{"compound": "a free-standing (101) film of 6 cation layers cut from anatase (I41/amd) TiO2", "system": "2×1 cell, bare, doped with 2 Dy for Ti and 1 O vacancy per 39 Å² cell, dopants in the outermost cation layer", "method": "PBEsol on r²SCAN+rVV10 geometries", "remark": "the same calculation in r2SCAN+rVV10 missed its lab check", "energy change on moving Dy from the film's middle to the site, negative if favorable [eV per Dy]": -0.257}